ωB97M-V/SMD//B3LYP-D4 with no outer waters predicts that the aqueous [Pt(NH2OH)2(H2O)2]²⁺ ion (square planar, singlet, ligand bound by 2 amine N, protonated at O on N ×2; ligand, in any protonation state: hydroxylamine) has an intrinsic atomic orbital charge on Pt of 0.85 e, a mean intrinsic atomic orbital charge per NH2OH ligand of 0.36 e, a mean intrinsic atomic orbital charge per water ligand of 0.21 e and an intrinsic atomic orbital charge on the most positive H of 0.455 e.